Within LDA on r2SCAN+rVV10 geometries, a polar o-phase (Pca21) HfO2 (111) film with 6 layers of metal ions and vacuum on both sides (polarization along the c axis, 1×2 cell, 2 added OH⁻ ions on the positive face and 2 added H⁺ ions on the negative face, 1 Si_Hf in the 90 Å² cell, dopants in the middle layers) (remark: not checked against measurements) is found to have a Si incorporation energy with uptake of α-cristobalite SiO2 and release of monoclinic HfO2 of 1.768 eV per Si.